r2SCAN+rVV10 predicts that CuPdBa2 (P6_3/mmc, hexagonal) has a volume of 36.1 Å3/atom.